Calculated properties

| Crystal | Space group | System | Theory | Remark | Result |
|---|---|---|---|---|---|
| In4MnS8Sn | R3m | at 300 K | r2SCAN | - | frequency below which heat is carried (50%) 33 cm-1; frequency below which heat is carried (90%) 93 cm-1 |
| GdCuS2 | P21/c | at 300 K | r2SCAN | - | frequency below which heat is carried (50%) 38 cm-1; frequency below which heat is carried (90%) 103 cm-1 |
| Sc3MgCu2 | P4/mmm | - | r2SCAN | - | superconducting gap 0.12 meV; gap spread 100 %; London penetration depth 58 nm; coherence length 530 nm; Sommerfeld coefficient with phonon enhancement 13 mJ/(K² mol of formula units); states of both spins at Fermi level 0.60 per eV per atom |
| MnN4WZn2 | I-42m | - | r²SCAN and HSE06 | - | strongest infrared line 699 cm-1; strongest infrared line's intensity 4051 km/mol; total infrared intensity 8415 km/mol; highest polar longitudinal frequency 820 cm-1 |
| MgO6Ru2 | P42/mnm | at 600 K | r2SCAN | - | cubic forces at classical thermal displacements percent of harmonic 21; four phonon percent of heat carrying phonons scattering 6; tunnelling percent of conductivity 6 |
| BiCa3P | Pnma | - | r²SCAN+rVV10 | - | mean on site force constant (Ca) 70 N/m; mean on site force constant (Bi) 59 N/m; mean on site force constant (P) 119 N/m |
| Pt3S8Ta2 | Pbam | - | r2SCAN | - | strongest infrared line 295 cm-1; strongest infrared line's intensity 391 km/mol; total infrared intensity 1096 km/mol; highest polar longitudinal frequency 401 cm-1 |
| S2ScTl | P63/mmc | electrons in the conduction band | r²SCAN with spin–orbit coupling | The undoped crystal's own electrons and holes change the coefficient by 10 μV/K or more up to 10¹⁸ per cm³ at 900 K, and the second set's often at heavier doping and lower temperature too. Those values hang on the gap, and on giving electrons and holes the same relaxation time. r2SCAN usually makes a gap too narrow. HSE06 gives these bands a gap of 1.27 eV | Seebeck coefficient at 600 K (doping 1e+18 per cm³) -734 μV/K; Seebeck coefficient at 600 K (doping 1e+19 per cm³) -536 μV/K; Seebeck coefficient at 600 K (doping 1e+20 per cm³) -341 μV/K; Seebeck coefficient at 600 K (doping 1e+21 per cm³) -158 μV/K |